According to hybrid DFT (HSE06), the (11-20) face of FrLuS2 (space group R-3m) (film thickness 6.0 Å) has a mean nearest-neighbour (NN) spacing of 2.852 Å, a film thickness measured between the outermost atomic centers of 5.234 Å and a shortest interatomic distance d_min of 2.537 Å. According to DFT (r2SCAN), the (100) face of La4InTe3 (space group I4/mmm) (film thickness 9.6 Å) has a mean nearest-neighbour (NN) spacing of 3.185 Å, a film thickness measured between the outermost atomic centers of 6.846 Å and a shortest interatomic distance d_min of 3.095 Å. According to hybrid DFT (HSE06), the (100) face of Mg5S4Se (space group I4/mmm) (film thickness 3.7 Å) has a mean nearest-neighbour (NN) spacing of 2.402 Å, a film thickness measured between the outermost atomic centers of 2.609 Å and a shortest interatomic distance d_min of 2.379 Å. According to DFT (r2SCAN), the (001) face of Hf5Bi4 (space group I4/m) (film thickness 5.7 Å) has a mean nearest-neighbour (NN) spacing of 2.879 Å, a film thickness measured between the outermost atomic centers of 4.581 Å and a shortest interatomic distance d_min of 2.857 Å. According to r²SCAN+D3(BJ), an isolated sheet of NbMoS3Se (space group Pm) (2 ML) has a mean nearest-neighbour (NN) spacing of 2.442 Å, a z_max − z_min of the atomic positions of 9.360 Å and an avg. interlayer spacing of 6.114 Å. At the DFT (PBEsol) level, the (110) surface of Ba2EuReO6 (space group Fm-3m) (8.9 Å film) (remark: not the ground state) shows a mean nearest-neighbour (NN) spacing of 2.118 Å, a film thickness measured between the outermost atomic centers of 8.254 Å and a shortest interatomic distance d_min of 1.802 Å. According to DFT (PBEsol), the (11-20) face of U2PN2 (space group P-3m1) (film thickness 5.6 Å) has a mean nearest-neighbour (NN) spacing of 2.272 Å, a film thickness measured between the outermost atomic centers of 3.716 Å and a shortest interatomic distance d_min of 2.129 Å. According to r²SCAN+rVV10, a sheet of MgSnGe2O6 (space group R3) (2 layers) has a mean nearest-neighbour (NN) spacing of 1.915 Å, a z_max − z_min of the atomic positions of 10.11 Å and an avg. interlayer spacing of 6.545 Å. At the DFT (r2SCAN) level, the (101) surface of Y6In3O2 (space group I4/mmm) (9.1 Å film) shows a mean nearest-neighbour (NN) spacing of 2.548 Å, a film thickness measured between the outermost atomic centers of 8.310 Å and a shortest interatomic distance d_min of 2.244 Å. According to DFT (r2SCAN), the (101) face of Hf5CuZn4 (space group P4/mmm) (film thickness 9.5 Å) has a mean nearest-neighbour (NN) spacing of 2.768 Å, a film thickness measured between the outermost atomic centers of 9.292 Å and a shortest interatomic distance d_min of 2.697 Å. According to DFT (r2SCAN), the (11-20) surface of SrMgPd2 (space group R-3m) (4.5 Å film) has a mean nearest-neighbour (NN) spacing of 2.742 Å, a film thickness measured between the outermost atomic centers of 2.447 Å and a shortest interatomic distance d_min of 2.623 Å. According to r²SCAN+rVV10, an isolated sheet of Mg2MnCl6 (space group C2/m) (1-layer-thick film) has a mean nearest-neighbour (NN) spacing of 2.504 Å, a z_max − z_min of the atomic positions of 2.776 Å, a lattice constant a of 3.635 Å and a b of 18.89 Å.